When Ti2NbW3N6 (R3) is calculated with DFT-PBEsol, the lowest optical phonon at the zone centre (negative if imaginary) is 141.4 cm⁻¹, the resistivity from phonons at 300 K (in the basal plane) is 15.35 μΩ cm, the resistivity from phonons at 300 K (along c) is 33.18 μΩ cm, the electron-phonon coupling constant λ is 0.428 and the electrons' mean free path at 300 K is 7.155 nm. When NiSbAs (Pmn2$_1$, #31) is calculated with hybrid DFT (HSE06), the density of states within about 0.2 eV of the Fermi level is 0.330 states/eV per atom. We ran r2SCAN+D3(BJ) on NOCl (P21/c) (at 6 GPa) and found that its volume is 15 Å³/atom. We ran LAK on Si$_3$GeC$_6$ (Cm, #8) ((100)-plane biaxial strain: +0.75%) and found that its calculated smallest direct gap is 1.569 eV. When In$_4$Al$_2$AsPSb$_4$ (C2, #5) (under 3 GPa) is calculated with DFT-PBEsol, the lowest optical phonon at the zone centre (negative if imaginary) is 29.91 cm⁻¹. In the lab, KHO (P21/m) shows a refractive index of 1.486 (at 589 nm, least principal value). We ran HSE06+BSE on KHO (P2$_1$, #4) and found that its binding energy of the lowest direct exciton is 1.091 eV and its refractive index at 589 nm with excitons is 1.690. We ran DFT (LDA) on Sc$_3$S$_2$ (R-3m, #166) and found that its volume is 18 Å³/atom. We ran DFT (r2SCAN) on V$_5$Ni (Cmmm, #65) (under 1.5 GPa) and found that its longest distance from Ni to its first shell of neighbours is 2.990 Å and its change in volume is -0.728 %. We ran PET-OMat-S (machine-learned potential) on Mg2CuGaSe4 (I-42m) (+2.4% uniaxial strain along [110]) and found that its energy relative to the unstrained cell is 2.556 meV/atom and its uniaxial stress, positive in tension is 1.338 GPa. Experimentally, unstrained InP (zincblende, F-43m) has a thermal conductivity of 70 W/(m K) (298 K). When zinc-blende InP (+2.4% [110]/[001] shear strain) is calculated with PET-OMAD-S (machine-learned potential), the mean lattice thermal conductivity at 300 K is 56.30 W/(m K) and the mean lattice thermal conductivity at 300 K with a single isotope of each element is 56.83 W/(m K). When CaMg$_5$Se$_6$ (C2/m, #12) is calculated with r2SCAN+rVV10, the formation energy is -1.6 eV/atom. We ran vdW-DF-C09 on KAg$_2$AlF$_6$ (Fm-3m, #225) and found that its calculated band gap is 2.4 eV. We ran PET-OMat-S (machine-learned potential) on PbNb$_2$GaSb$_2$ (P-4m2, #115) and found that its volume is 21 Å³/atom. We ran DFT-PBEsol on Pd2AuIn2 (P3m1) and found that its formation energy is -0.4 eV/atom. We ran DFT (LDA) on B2 FeAl and found that its net magnetic moment is 0.3 μB/atom. When 1T-TaSe$_2$ is calculated with r2SCAN+D3(BJ), the density of states within about 0.4 eV of the Fermi level is 0.473 states/eV per atom. When CaInSeS (R3m, #160) (lattice fixed to that of CaYSeS) is calculated with DFT (r2SCAN) (remark: without LO-TO splitting), the highest zone-center phonon frequency is 241 cm-1. We ran PBEsol+D3(BJ) on Cs3RbCu2P2 (Pm) and found that its formation energy is -0.4 eV/atom. We ran DFT-PBEsol on BaAl$_2$TiO$_6$ (R-3, #148) and found that its formation energy is -3.1 eV/atom. We ran OFR2 on W$_2$MoPt (Pmmm, #47) and found that its formation energy is 0.1 eV/atom. We ran hybrid DFT (HSE06) on YCoH$_6$ (R-3m, #166) and found that its lowest optical phonon at the zone centre (negative if imaginary) is 92.63 cm⁻¹. When Al$_5$N$_2$P$_2$As (Imm2, #44) is calculated with DFT-PBEsol (remark: doubtful), the hole mass (harmonic mean over directions) is 0.484 m_e. When BaRhIrGa$_2$ (I-4m2, #119) is calculated with PET-OMat-S (machine-learned potential), the lowest optical phonon at the zone centre (negative if imaginary) is 84.63 cm⁻¹. We ran DFT (r2SCAN) on Sr$_2$ZrSnO$_6$ (Pm, #6) and found that its formation energy is -2.9 eV/atom. When Al$_5$AsSb$_4$ (I-4m2, #119) is calculated with hybrid DFT (HSE06), the calculated band gap is 1.6 eV. When InAl$_7$N$_5$AsP$_2$ (Pm, #6) (uniaxial [010] strain of +2%) is calculated with PET-OMAD-S (machine-learned potential), the volume is 15 Å³/atom. We ran optB88-vdW on CoGe2 (Fm-3m) (on the lattice of CoSi2) (remark: without LO-TO splitting) and found that its highest zone-center phonon frequency is 296 cm-1. When SnSi$_3$ (R3m, #160) ((0001)-plane biaxial strain: -1.6%) is calculated with GW (G0W0 from HSE06), the calculated band gap is 0.6 eV. We ran PET-OMAD-S (machine-learned potential) on InGa$_2$Al$_3$As$_6$ (Pmm2, #25) and found that its formation energy is -0.3 eV/atom. When NBrCl (P-1, #2) ((100)-plane biaxial strain: +2.4%) is calculated with rVV10, the volume is 27 Å³/atom. When Ga$_4$AlP$_2$BiSb$_2$ (Cm, #8) is calculated with HSE12s, the calculated band gap is 0.8 eV. We ran DFT (r2SCAN) on In4P2AsSb (R3m) and found that its volume is 29 Å³/atom.